Simulation summary

With AM05, we obtain for Cu2Ni2Zn4SiGe (P2/m) (remark: doubtful: it includes the strain energy of another functional's geometry) an energy of mixing from CuNiZn2Ge and CuNiZn2Si in the P2/m structure of -1.046 meV/atom.